formula & method & remark & upper-terrace diffusion barrier (hopping) [eV] & step-edge diffusion barrier (hopping along the step's foot) [eV] & hopping barrier for interlayer transport down the step, measured from the upper-edge site [eV] & ΔE$_{ES}$ for the hopping mechanism, E$_{TS}$(descent) − E$_{TS}$(terrace) [eV] & exchange barrier for interlayer transport down the step, measured from the upper-edge site [eV] & ESB for descent by exchange (descent transition state relative to terrace transition state) [eV] \\
\hline
a single Ta adatom at a B step (with a triangular microfacet) of Cu(111) & DFT (PBEsol) & the same calculation in r2SCAN+rVV10 missed its lab check on barriers; the adatom is metastable, as it's lower once it enters or rearranges the surface; functionals disagree on its spin & 0.072 & 0.360 & 1.152 & 1.080 & 0.039 & -0.033 \\
a single Rh adatom at a B step (with a triangular microfacet), with W in every second site of its edge, of Rh(111) & DFT (PBEsol) & the same calculation in r2SCAN+rVV10 missed its lab check on barriers; the added element's arrangement is assumed & 0.307 & 1.080 & 0.353 & -0.590 & 0.510 & -0.433 \\